formula, space group, case, functional, result, observed
CdBe4Te5, I-4m2, interstitial H, "r2SCAN+rVV10, against HSE06's band edges", "defect's donor level, below the conduction-band bottom 1.78 eV; defect's acceptor level, above the valence-band top 0.69 eV; defect's deepest level, from the nearer band edge 0.69 eV; formation energy of interstitial H⁺ at the valence-band top 1.44 eV", -
Ni8N, "Pmma, orthorhombic", -, r2SCAN meta-GGA, energy of formation 0.07 eV per atom, -
Ag2Al2TeS3, "C2, monoclinic", H_{i} center, "r2SCAN, against HSE06's band edges", "defect's donor level, below the conduction-band bottom 1.01 eV; defect's deepest level, from the nearer band edge 1.01 eV; defect's acceptor level, above the valence-band top 1.59 eV; formation energy of interstitial H⁺ at the valence-band top 0.26 eV", -
Pt2BiSb3, R-3, "(10-11) surface, sites: 2", "RPA, on RPBE's structures", adsorption energy of CO in the RPA -0.59 eV, -
calcite-type barium carbonate, -, -, r2SCAN+rVV10, density 3.90 g/cm³; energy above competing phases 88 meV/atom; cohesive energy 6.08 eV/atom, "BaCO3 (witherite, Pnma): density = 4.28 g/cm³ (approximate)"
CaIn2O4 (calcium indate), "Fd-3m, cubic", -, r2SCAN meta-GGA, volume 14.3 Å³ per atom, -
Cs9K3B24O40Br4, "R3m, rhombohedral", -, r2SCAN meta-GGA, hole self-trapping energy 0.60 eV; depth of the self-trapped hole's level 2.70 eV, -
BaZr6Pb, "Cmcm, orthorhombic", -, r2SCAN meta-GGA, energy of formation -0.13 eV per atom, -